Simulation summary

## TiAuZn2 [F-43m], on the lattice of TiPdZn2
HSE06 results
calculated band gap: 0.00 eV